{"compound": "Ga3AlP2As2", "space_group": "#38", "system": "Sb incorporated on the As sublattice, 1 out of 8", "method": "r2SCAN+rVV10+SOC", "remark": "doubtful: it includes the strain energy of another functional's geometry", "substitution energy [eV]": 0.9}
{"compound": "Nb2C", "space_group": "Pnma", "system": "V substituting for Nb (site 2 of 2), 1 in 16", "method": "hybrid DFT (HSE06)", "substitution energy [eV]": 0.4}